DFT results

Au1 Cs1 S3 Si1 (C2/m) by HSE06 hybrid DFT → calculated smallest direct band-gap energy Eg,dir 3.20 eV, calculated electronic band gap Eg with SOC included 2.78 eV
La1 O12 Sc4 Y3 (Pm) by HSE06 hybrid DFT → total magnetic moment per atom 0.00 μB/atom
scheelite-type NaYMo₂O₈ (I4̄) by r2SCAN+rVV10 → total magnetic moment per atom 0.00 μB/atom
Cu2 Sn1 Te4 Tl2 (Fmm2) by r2SCAN+rVV10 → ΔEf -0.22 eV/atom